Computed values

1. monoclinic HfO2 (P21/c), Ba on Hf's site next to interstitial H, charge -1, atom: Ba with 7 O at 2.35 to 2.62 Å and 1 H at 2.84 Å, part of the defect: PBEsol ΔSCF on r²SCAN geometries (remark: such values missed their lab check, which had only other elements) core-level Ba 3d binding-energy shift (relative to Ba on Hf's site at charge -2) 0.31 eV